compound; space group; case; functional; remark; vertical emission energy if radiative (hole capture at charge -1) [eV]
HfZrO4; Pc; Si on Hf's site, net spin 0 μB at charge 0 and 1 μB at charge -1, in a metastable form at charge -1; DD-r2SCAN; "it has rearranged away from the named sites; the host also self-traps holes; such values missed their lab check"; 4.54